Calculated properties

SiHMe3 adsorbed on bare Cu(111) (non-dissociative adsorption, θ = 1.14 nm⁻²) was studied in r2SCAN+rVV10, where its shortest interfacial H-Cu bond, adsorbate H to substrate Cu equals 1.69 Å and its largest Si-H bond length change upon adsorption equals 0.056 Å.